First-principles data

Compound	Space group	Method	Result
triclinic BaN4	P-1	DFT-r2SCAN	Drude plasma frequency 2.62 eV; rms Fermi velocity ⟨v_F²⟩^(1/2) 3.08 ×10⁵ m/s; λ × ρ_0 24.0 ×10⁻¹⁶ Ω m²; lowest free-carrier plasma energy 1.72 eV; largest principal plasma frequency 3.43 eV; ρλ product along the best axis 15.2 ×10⁻¹⁶ Ω m²
orthorhombic CaMg5Pd2	Immm	DFT-r2SCAN	Bader partial charge averaged over Ca sites 1.40 e; Bader partial charge averaged over Mg sites 1.18 e; Bader partial charge averaged over Pd sites -3.64 e
monoclinic Y4CuTe2Se	P2/m	r²SCAN+rVV10	position of the reflectivity dip 530 nm; reflectance at the dip 24 %
trigonal K2CeAs2O6	P-3m1	DFT-r2SCAN	V/N 19.3 Å^3/atom